Within HSE06 hybrid DFT, V_O filled by one H in low-density amorphous InGaZnO4 (mass density 4.75 g/cm³) (local coordination 3 In, mean of 3 sites) (remark: a learned potential made the glass; not checked against measurements; the RPA puts such levels lower in energy; some of its traps are shallow in r2SCAN, and may ionise in a larger cell) is found to have a (+/-) CTL below the CBM of -0.42 eV and a trap depth below E_C of the (+1/-1) level, after any downhill migration hop in each charge state of -0.65 eV.